Formula  Symmetry  Method  Incompressibility [GPa]
Sr2BiH2  I4/mmm  DFT (PBEsol)  37
La2RuC  Immm  DFT (PBEsol)  46
Cd3Ga3Sb3Se2S  Cm  MACE-MPA-0 (machine-learned potential)  45
Hf2Mo  P4/mmm  MACE-MPA-0 (machine-learned potential)  126
Ge3C  R3m  DFT (PBEsol)  91
KAgTe  P-6m2  DFT (PBEsol)  28
NiCu2Al  I4/mmm  MACE-MPA-0 (machine-learned potential)  141
NbWMo2  F-43m  DFT (PBEsol)  267
Mg2AsP7  P1  BEEF-vdW  56
ZrAuGe  P-6m2  HSE06 hybrid DFT  137
In5NAs3Sb  R3m  DFT (PBEsol)  57
Cd2Hg2S3Te  Pc  PET-OMat-S (machine-learned potential)  45
Ti2MoNi  P4/mmm  HSE06 hybrid DFT  172
MgScCu4  F-43m  SevenNet-l3i5 (machine-learned potential)  107
Mo3AsP2  P-6m2  HSE06 hybrid DFT  237
Ag2NiAl3  P4/mmm  DFT (PBEsol)  126